{"compound": "KTaS₃", "space_group": "P6₃mc", "method": "HSEsol", "calculated smallest direct band-gap energy Eg,dir [eV]": 0.66, "theoretical density [g/cm³]": 4.21, "formation energy with respect to competing phases [meV atom⁻¹]": 48}
{"compound": "KSbKr2F6", "space_group": "Fm-3m", "method": "r²SCAN", "calculated smallest direct band-gap energy Eg,dir [eV]": 5.93}
{"compound": "NaSr₂Ni₂N₃", "space_group": "I4/mmm", "method": "HSE06", "calculated smallest direct band-gap energy Eg,dir [eV]": 1.10}
{"compound": "SnP₂Se₆", "space_group": "P-31c", "method": "r²SCAN+rVV10", "calculated smallest direct band-gap energy Eg,dir [eV]": 0.79}
{"compound": "Sr₃Be₂O₅", "space_group": "P2₁/c", "method": "r²SCAN", "calculated smallest direct band-gap energy Eg,dir [eV]": 4.57}
{"compound": "Pb₆Cu₂Sn₂Se₉", "space_group": "R-3m", "method": "r²SCAN", "calculated smallest direct band-gap energy Eg,dir [eV]": 0.06}
{"compound": "Pr₂Y₄O₉", "space_group": "Cm", "method": "r²SCAN", "remark": "4f levels left out", "calculated smallest direct band-gap energy Eg,dir [eV]": 4.32}
{"compound": "CuAlSiSe₄", "space_group": "P222", "experiment": "CuAlSiSe4 (tetragonal): density = 4.23 g/cm³", "method": "HSEsol", "calculated smallest direct band-gap energy Eg,dir [eV]": 1.91, "theoretical density [g/cm³]": 4.64, "formation energy with respect to competing phases [meV atom⁻¹]": 35}
{"compound": "LaSbTe", "space_group": "Pnma", "method": "PBE", "calculated smallest direct band-gap energy Eg,dir [eV]": 0.52}
{"compound": "tolovkite (IrSbS)", "method": "HSE06", "calculated smallest direct band-gap energy Eg,dir [eV]": 2.27}
{"compound": "hexagonal CsAlF4", "space_group": "P-62m", "method": "HSE06", "calculated smallest direct band-gap energy Eg,dir [eV]": 9.22, "theoretical density [g/cm³]": 3.97, "formation energy with respect to competing phases [meV atom⁻¹]": -10}
{"compound": "Sr₂ZnPN", "space_group": "P6₃/mmc", "method": "HSE06", "calculated smallest direct band-gap energy Eg,dir [eV]": 1.76}